DFT results

1. amorphous InGaZnO4 of low density (4.75 g/cm³), O atom (bonded to 2 In and 1 Ga; 3.83 Å from the defect) at interstitial H (charge -1; as a hydroxyl; nearest metals Zn at 2.4 Å, In at 2.7 Å, Ga at 3.0 Å, Zn at 3.4 Å and Zn at 4.0 Å): r²SCAN (remark: not checked against measurements; a learned potential made the glass; metals trap two of the electrons, and in HSE06 such forms are almost never as stable as charge +1; includes a lasting rearrangement of the glass; without the cell's charged background, about 0.2 eV higher per unit of positive charge; with the core hole its sign may differ) initial-state contribution to the O 1s binding energy shift from the average over O atoms in the defect-free film 0.45 eV, initial-state O 1s core-level shift (CLS) from the same atom's binding energy in the pristine structure 0.01 eV